DFT results

r2SCAN gives InAlP2:Ge (P-4m2, 12.5% of Al sites, [Ge] = 1.4×10²¹ cm⁻³) (chemically ordered alloy, periodic neutral impurities, r2SCAN lattice of the undoped host, spin-orbit coupling neglected) (remark: not checked against measurements) an E_C at 0.21 of ΓZ minus E_CBM (undoped host) of 0.134 eV, a doped-minus-undoped energy of the conduction valley at 0.21 of the way from Γ to Z relative to the conduction band edge of -0.045 eV, an energy of the R-point conduction-band valley above the conduction-band minimum (undoped host) of 0.267 eV and a change on doping in the energy of the conduction valley at R relative to the band edge of 0.014 eV.